We ran LDA on intermetallic Ru3Pt5Al8 [Pm-3m] and found that its energy of mixing ΔE_mix (reference states: RuAl and PtAl, both in space group Pm-3m) is -73.76 meV/atom.